ordered Hg0.25Mg0.125Cd0.625Te [#6] was studied in GGA-PBEsol (remark: doubtful: the gap is so narrow that the bands may be inverted), where its electron effective mass equals 0.03 electron masses.

Within r²SCAN, Ga2AlCu4BS8 [#5] is found to have an electron effective mass of 0.24 electron masses.